Simulation summary

Calculations on the point defect Tc_{Al} in aluminium nitride (charge +1, spin 1/2, about Cs symmetry, nucleus: Al with 4 N at 1.87 to 1.91 Å, 3.16 Å from the atom with the most spin, mean of 2 alike) with r2SCAN on HSE06 geometries (remark: the isotropic part lacks core polarization) yield an isotropic ²⁷Al HFCC of 17.0 MHz and an axial part b of the aluminum-27 hyperfine interaction (A∥ = A_iso + 2b) of 1.79 MHz.